First-principles data

Calculations on GaInPoSe2 (Cc, #9) with DFT-r2SCAN yield a volume of 32.6 Å³/atom.
Calculations on CoZr2 (I4/mmm, #139) (on the lattice of Ti2Co) with N12 (remark: without LO-TO splitting) yield a top optical phonon of 298 cm-1.
With DFT-r2SCAN, we obtain for WCuSe2 (P63mc) a volume of 17.9 Å³/atom.
Calculations on In2ScKBr6 (R3, #146) with PET-OMat-S (machine-learned potential) yield a bulk modulus of 12 GPa.